Computed values

dimerized Si(100) (2×1) with a monolayer of Cl, one on each dimer atom, Al atom (in AlCl2; bonded to 2 Cl, and to Cl of the surface) of reacted AlMeCl2 (split into AlCl3 (with Cl from the slab, with no bond to the surface) and CH3 (on Si)), surface coverage 0.85 nm⁻² | r2SCAN ΔSCF on r2SCAN+rVV10 geometries (remark: its lab check passed, but had no case like this; its calibration, in a metal, may not carry over; other products may be lower) | Al 2p3/2 binding energy (referenced to the vacuum level of the adsorbate-free surface, calibrated to one measured line): 81.09 eV
subsurface interstitial N under the Si-terminated C49-TiSi2(021) surface, axes a < c < b, the most weakly bound atom of an adsorbed layer of 4.9 N atoms/nm² (4 per cell), with the others left on the surface, most stable site 2.37 to 4.73 Å deep | rev-vdW-DF2 (remark: this method missed its lab check on pure metals; the real surface would probably be partly covered by its own adatoms) | energy referenced to nitrogen adsorbed on the surface: 1.89 eV
amorphous ZrSiO4 network, one H2O molecule, at one cell's bottleneck, in a ring of 1 Zr, 6 Si and 7 O atoms, centred 1.88 Å from the nearest atom of the undisturbed glass, closest contact H to O 1.92 Å, at the transition state | r2SCAN+rVV10 (remark: a learned potential made the glass; for the intact gas, which may also react with the glass; a lower path may be missing) | Bader charge q_mol of the molecule: 0.00 e | maximum bond length in the molecule: 0.981 Å | displacement of the most displaced atom of the amorphous host: 0.81 Å | E_strain (glass): 0.88 eV
(101) surface of α-cristobalite SiO2 with a single-silanol density of 4.9 nm⁻², surface O atom (bonded to H and Si, and to Ru of the adsorbate; 0.1 Å above the adsorbate-free surface's top heavy atom) beside the adsorbed product of the step O-Ru(EtCp)* + H2O + H2O → O-Ru(OH)* + EtCpH + H2O (earlier: Ru(EtCp)(dmpd) binds at O-H and loses dmpd as Hdmpd; dmpd = 2,4-dimethylpentadienyl), surface coverage 0.61 nm⁻² | r2SCAN+rVV10 (remark: the product may have lower forms) | length of the O–H bond: 0.96 Å | length of the O–Si bond: 1.65 Å | O–Ru bond length to the adsorbate: 2.47 Å